Calculated properties

r²SCAN predicts that NbWS₄ [P6̄m2, hexagonal] (+2% uniaxial strain along [11-20]) has a DOS near E_F (about ±0.2 eV) of 0.417 states/eV per atom.
LDA predicts that B₂NSb [Cmm2, orthorhombic] has a DOS near E_F (about ±0.2 eV) of 0.243 states/eV per atom and a ⟨v_F⟩ of 5.934 10⁵ m/s.
rSCAN gives D022 TaAl3 [I4/mmm] a DOS near E_F (about ±0.2 eV) of 0.126 states/eV per atom.
LDA gives HfZrC2 [R-3m] (+2% biaxial strain in the (0001) plane) a DOS near E_F (about ±0.2 eV) of 0.147 states/eV per atom, a strain energy E_s of 15.30 meV/atom and a mean biaxial stress (tension positive) of 10.00 GPa.